Calculated properties

InGaZnO4 (amorphous), O atom (bonded to 2 In, 1 Ga and 1 Zn; 3.51 Å from the defect) at interstitial H (charge -1; as H on metal; nearest metals In at 1.7 Å, Ga at 2.4 Å, In at 2.6 Å, In at 3.1 Å and In at 3.2 Å)
functional: LAK on r2SCAN geometries
remark: such values missed their lab check; a learned potential made the glass; usually not the lowest form at this charge
NQCC C_Q for ¹⁷O: -2.10 MHz